DFT results

amorphous InGaZnO4 of low density (5.53 g/cm³), O atom (bonded to 1 In and 2 Ga; 3.67 Å from the defect) at interstitial H (charge -1; as a hydroxyl; nearest metals Ga at 2.4 Å, Ga at 2.5 Å, Zn at 2.5 Å, Zn at 2.7 Å and In at 2.9 Å) by r2SCAN (remark: not checked against measurements; a learned potential made the glass; metals trap two of the electrons, and in HSE06 such forms are almost never as stable as charge +1; includes a lasting rearrangement of the glass; without the cell's charged background, about 0.2 eV higher per unit of positive charge; with the core hole its sign may differ) => O 1s binding energy shift in the initial-state approximation, relative to the O mean in the pristine film 0.77 eV, O 1s binding energy shift without final-state effects, relative to the same atom in the absence of the defect 0.02 eV
amorphous SiO2 surface with an OH density of 4.1 nm⁻², reaction [C2H3O2]* + Ru(C6H6)(chd) → [C2H3O2]Ru(C6H6)* + chd (Ru(C6H6)(chd) = (benzene)(1,3-cyclohexadiene)ruthenium) at a full inhibitor layer of acetic acid (bound by AcOH + OH* → C2H3O2* + H2O; 3.4 per nm²), cell footprint 1.45 nm² by r2SCAN+rVV10 (remark: not checked against measurements; from a constrained structure, not a true saddle; one patch of a glass that a learned potential made; the products lie above the transition state; the slab has a lower form) => transition-state energy referenced to the reactants at infinite separation 2.34 eV